Calculated properties

We ran r2SCAN with spin–orbit coupling on electrons as charge carriers in CaMgGeO4 olivine and found that its Seebeck coefficient S at T = 900 K and doping concentration 1e+18 cm⁻³ is -532 μV K⁻¹, its Seebeck coefficient S at T = 900 K and doping concentration 1e+19 cm⁻³ is -335 μV K⁻¹ and its Seebeck coefficient S at T = 900 K and doping concentration 1e+20 cm⁻³ is -154 μV K⁻¹.